First-principles data

Task: estimate the optB86b-vdW result for the HfSe2/Al2Se3 heterobilayer with polar α-In2Se3-type Al2Se3 (1×1/1×1 stack, matching strain applied to the polar layer, its polarization P switched away → toward HfSe2) (remark: not checked against measurements; rough, as the gap is nearly or fully closed; sensitive to the choice of valence shells).
Answer: change in energy 0.20 meV/Å²

Q: What does optB86b-vdW give for a bilayer heterojunction with a GaS top layer and a polar CuBiP2S6 bottom layer (√3×√3 on 1×1 cells, relative rotation 30°, lattice mismatch taken up by the polar layer, on switching its dipole from away from GaS to toward it) (remark: not checked against measurements)?
A: The change in energy is -0.84 meV/Å², the change in the electrostatic potential step (vacuum above minus below) is 0.577 V and the change in the mean electrostatic potential at GaS's atoms relative to the polar layer's is 0.313 V.